First-principles data

| Formula | Symmetry | Method | Result |
|---|---|---|---|
| θ-CuAl2 | I4/mcm | r2SCAN | phonon-limited resistivity at 300 K along the best direction in r2SCAN 5.42 μΩ cm; ratio of the highest to the lowest resistivity by direction in r2SCAN 1.04; phonon-limited resistivity at 77 K by Ziman's formula in r2SCAN 0.68 μΩ cm; rise of the phonon-limited resistivity with temperature at 300 K 0.382 % per K; Drude lifetime of the electrons at 300 K in r2SCAN 11.5 fs; plasma energy in r2SCAN 8.72 eV |
| C15 Pt₂Ca | Fd-3m, cubic | r2SCAN | phonon-limited resistivity at 300 K along the best direction in r2SCAN 24.82 μΩ cm; ratio of the highest to the lowest resistivity by direction in r2SCAN 1; phonon-limited resistivity at 77 K by Ziman's formula in r2SCAN 5.05 μΩ cm; rise of the phonon-limited resistivity with temperature at 300 K in r2SCAN 0.35 % per K; Drude lifetime of the electrons at 300 K in r2SCAN 8.1 fs; plasma energy in r2SCAN 4.92 eV |
| tetragonal Rb₂K₇B₂H₈ | I-4m2, tetragonal | r2SCAN | phonon-limited resistivity at 300 K along the best direction in r2SCAN 7.46 μΩ cm; ratio of the highest to the lowest resistivity by direction in r2SCAN 616.95; phonon-limited resistivity at 77 K by Ziman's formula in r2SCAN 2.53 μΩ cm; rise of the phonon-limited resistivity with temperature at 300 K in r2SCAN 0.341 % per K; Drude lifetime of the electrons at 300 K in r2SCAN 58.2 fs; plasma energy in r2SCAN 2.74 eV |
| cubic SnPtLi₂ | F-43m, cubic | r2SCAN | phonon-limited resistivity at 300 K along the best direction in r2SCAN 9.05 μΩ cm; ratio of the highest to the lowest resistivity by direction in r2SCAN 1; phonon-limited resistivity at 77 K by Ziman's formula in r2SCAN 1.67 μΩ cm; rise of the phonon-limited resistivity with temperature at 300 K in r2SCAN 0.36 % per K; Drude lifetime of the electrons at 300 K 10.0 fs; plasma energy in r2SCAN 7.35 eV |
| NaCaCu2Sb2 | P-3m1 | r2SCAN | phonon-limited resistivity at 300 K along the best direction in r2SCAN 9.35 μΩ cm; ratio of the highest to the lowest resistivity by direction in r2SCAN 162.11; phonon-limited resistivity at 77 K by Ziman's formula in r2SCAN 2.43 μΩ cm; rise of the phonon-limited resistivity with temperature at 300 K in r2SCAN 0.357 % per K; Drude lifetime of the electrons at 300 K in r2SCAN 23.9 fs; plasma energy in r2SCAN 3.83 eV |
| Sr3Ge2C6H3 | R3m | r2SCAN | phonon-limited resistivity at 300 K along the best direction in r2SCAN 10.82 μΩ cm; ratio of the highest to the lowest resistivity by direction in r2SCAN 59.15; phonon-limited resistivity at 77 K by Ziman's formula in r2SCAN 1.70 μΩ cm; rise of the phonon-limited resistivity with temperature at 300 K in r2SCAN 0.649 % per K; Drude lifetime of the electrons at 300 K in r2SCAN 35.3 fs; plasma energy in r2SCAN 2.94 eV |
| cubic La₄P₃Se | Pm-3m, cubic | r2SCAN | phonon-limited resistivity at 300 K along the best direction in r2SCAN 26.08 μΩ cm; ratio of the highest to the lowest resistivity by direction in r2SCAN 1; phonon-limited resistivity at 77 K by Ziman's formula in r2SCAN 3.62 μΩ cm; rise of the phonon-limited resistivity with temperature at 300 K in r2SCAN 0.37 % per K; Drude lifetime of the electrons at 300 K in r2SCAN 18.3 fs; plasma energy in r2SCAN 3.20 eV |
| LuBe5 | P6/mmm | r2SCAN | phonon-limited resistivity at 300 K along the best direction in r2SCAN 9.06 μΩ cm; ratio of the highest to the lowest resistivity by direction in r2SCAN 1.34; phonon-limited resistivity at 77 K by Ziman's formula in r2SCAN 1.00 μΩ cm; rise of the phonon-limited resistivity with temperature at 300 K in r2SCAN 0.48 % per K; Drude lifetime of the electrons at 300 K 14.6 fs; plasma energy in r2SCAN 5.53 eV |
| hexagonal HoB₂ | P6/mmm, hexagonal | r2SCAN | phonon-limited resistivity at 300 K along the best direction in r2SCAN 13.73 μΩ cm; ratio of the highest to the lowest resistivity by direction in r2SCAN 1.08; phonon-limited resistivity at 77 K by Ziman's formula in r2SCAN 1.37 μΩ cm; rise of the phonon-limited resistivity with temperature at 300 K 0.47 % per K; Drude lifetime of the electrons at 300 K in r2SCAN 11.8 fs; plasma energy in r2SCAN 5.43 eV |
| trigonal ZnRh₃Sc₂ | P-3m1, trigonal | r2SCAN | phonon-limited resistivity at 300 K along the best direction in r2SCAN 6.13 μΩ cm; ratio of the highest to the lowest resistivity by direction in r2SCAN 1.03; phonon-limited resistivity at 77 K by Ziman's formula in r2SCAN 0.90 μΩ cm; rise of the phonon-limited resistivity with temperature at 300 K in r2SCAN 0.37 % per K; Drude lifetime of the electrons at 300 K 38.4 fs; plasma energy in r2SCAN 4.54 eV |
| Nb4AlGeC2 | P-6m2 | r2SCAN | phonon-limited resistivity at 300 K along the best direction in r2SCAN 14.58 μΩ cm; ratio of the highest to the lowest resistivity by direction in r2SCAN 6.78; phonon-limited resistivity at 77 K by Ziman's formula in r2SCAN 2.31 μΩ cm; rise of the phonon-limited resistivity with temperature at 300 K 0.41 % per K; Drude lifetime of the electrons at 300 K in r2SCAN 13.8 fs; plasma energy in r2SCAN 4.17 eV |
| tetragonal NiBaSi₃ | I4mm, tetragonal | r2SCAN | phonon-limited resistivity at 300 K along the best direction in r2SCAN 21.42 μΩ cm; ratio of the highest to the lowest resistivity by direction in r2SCAN 2.41; phonon-limited resistivity at 77 K by Ziman's formula in r2SCAN 3.27 μΩ cm; rise of the phonon-limited resistivity with temperature at 300 K in r2SCAN 0.382 % per K; Drude lifetime of the electrons at 300 K in r2SCAN 8.8 fs; plasma energy in r2SCAN 4.58 eV |
| hexagonal SnInSr | P6₃mc, hexagonal | r2SCAN | phonon-limited resistivity at 300 K along the best direction in r2SCAN 30.03 μΩ cm; ratio of the highest to the lowest resistivity by direction in r2SCAN 3.99; phonon-limited resistivity at 77 K by Ziman's formula in r2SCAN 13.94 μΩ cm; rise of the phonon-limited resistivity with temperature at 300 K in r2SCAN 0.339 % per K; Drude lifetime of the electrons at 300 K in r2SCAN 6.7 fs; plasma energy in r2SCAN 3.48 eV |
| rhombohedral NaBaB₂H₈ | R-3m, rhombohedral | r2SCAN | phonon-limited resistivity at 300 K along the best direction in r2SCAN 88.35 μΩ cm |
| CaGaN | P4/nmm | r2SCAN | phonon-limited resistivity at 300 K along the best direction in r2SCAN 9.96 μΩ cm |
| tetragonal Th₂Ge | I4/mcm, tetragonal | r2SCAN | phonon-limited resistivity at 300 K along the best direction in r2SCAN 16.79 μΩ cm |
| Zr2TcIr | Fm-3m | r2SCAN | phonon-limited resistivity at 300 K along the best direction in r2SCAN 7.84 μΩ cm; ratio of the highest to the lowest resistivity by direction in r2SCAN 1; phonon-limited resistivity at 77 K by Ziman's formula in r2SCAN 0.98 μΩ cm; rise of the phonon-limited resistivity with temperature at 300 K in r2SCAN 0.373 % per K; Drude lifetime of the electrons at 300 K 38.7 fs; plasma energy in r2SCAN 4.01 eV |
| trigonal Be₂TiB₂ | P-3m1, trigonal | r2SCAN | phonon-limited resistivity at 300 K along the best direction in r2SCAN 9.94 μΩ cm; ratio of the highest to the lowest resistivity by direction in r2SCAN 1.11; phonon-limited resistivity at 77 K by Ziman's formula in r2SCAN 0.39 μΩ cm; rise of the phonon-limited resistivity with temperature at 300 K in r2SCAN 0.52 % per K; Drude lifetime of the electrons at 300 K in r2SCAN 9.7 fs; plasma energy in r2SCAN 7.02 eV |
| hexagonal CuYbAs | P6₃/mmc, hexagonal | r2SCAN | phonon-limited resistivity at 300 K along the best direction in r2SCAN 36.11 μΩ cm; ratio of the highest to the lowest resistivity by direction in r2SCAN 4.6; phonon-limited resistivity at 77 K by Ziman's formula in r2SCAN 9.40 μΩ cm; rise of the phonon-limited resistivity with temperature at 300 K in r2SCAN 0.349 % per K |
| CaPd2As2 | I4/mmm | r2SCAN | phonon-limited resistivity at 300 K along the best direction in r2SCAN 16.42 μΩ cm; ratio of the highest to the lowest resistivity by direction in r2SCAN 2.35; phonon-limited resistivity at 77 K by Ziman's formula in r2SCAN 5.52 μΩ cm; rise of the phonon-limited resistivity with temperature at 300 K in r2SCAN 0.35 % per K; Drude lifetime of the electrons at 300 K 7.5 fs; plasma energy in r2SCAN 4.96 eV |
| C49 ZrSi₂ | - | r2SCAN | phonon-limited resistivity at 300 K along the best direction in r2SCAN 12.49 μΩ cm; ratio of the highest to the lowest resistivity by direction in r2SCAN 2.79; phonon-limited resistivity at 77 K by Ziman's formula 1.39 μΩ cm; rise of the phonon-limited resistivity with temperature at 300 K in r2SCAN 0.411 % per K; Drude lifetime of the electrons at 300 K in r2SCAN 20.6 fs; plasma energy in r2SCAN 3.74 eV |
| cubic RhCaH₃ | Pm-3m, cubic | r2SCAN | phonon-limited resistivity at 300 K along the best direction in r2SCAN 1.93 μΩ cm; ratio of the highest to the lowest resistivity by direction in r2SCAN 1; phonon-limited resistivity at 77 K by Ziman's formula in r2SCAN 0.14 μΩ cm; rise of the phonon-limited resistivity with temperature at 300 K 0.724 % per K; Drude lifetime of the electrons at 300 K in r2SCAN 66.2 fs; plasma energy in r2SCAN 6.19 eV |
| LaYON | R3m | r2SCAN | phonon-limited resistivity at 300 K along the best direction in r2SCAN 31.63 μΩ cm; ratio of the highest to the lowest resistivity by direction in r2SCAN 1.5; phonon-limited resistivity at 77 K by Ziman's formula in r2SCAN 4.49 μΩ cm; rise of the phonon-limited resistivity with temperature at 300 K 0.39 % per K; Drude lifetime of the electrons at 300 K in r2SCAN 6.0 fs; plasma energy in r2SCAN 4.81 eV |
| tetragonal Al₃Ti | I4/mmm, tetragonal | r2SCAN | phonon-limited resistivity at 300 K along the best direction in r2SCAN 10.99 μΩ cm; thermal conductivity of the electrons at 300 K 53 W/(m K) |